DFT results

Within r2SCAN, Rh2GeSb [Pmn21] is found to have a N(E_F) including spin-orbit coupling of 0.16 per eV per atom.